Q: What does DFT (PBE) give for LaY2LuO6 (Cm)?
A: The shortest O–neighbor distance in the first coordination shell is 2.187 Å and the longest O–X distance (X = first-shell neighbor) is 2.554 Å.

Q: What does r2SCAN+SOC give for antiperovskite Sc3InN (Pm-3m) (-4.5% biaxial strain in the (001) plane, other dimensions held)?
A: The mean density of states in a window of roughly ±0.2 eV centred on EF is 0.409 states/eV per atom.